## ZnBeFe2Si2O8 in R3, No. 146
r2SCAN+U results
ρ: 3.77 g/cm³
energy relative to competing phases: 26 meV/atom

## wulfenite (PbMoO4), temperature: 900, bands: hse06, carriers: electrons, doping: 19
strained cells' levels (r2SCAN, without spin-orbit coupling) results
electron DP constant: 0.4 eV

## In5SnSb3Te in P1, No. 1
r2SCAN+rVV10 results
shear modulus G: 20 GPa
modulus of elasticity: 52 GPa

## EuZnIn in Pnma
r²SCAN results
ΔH_f: -0.49 eV atom⁻¹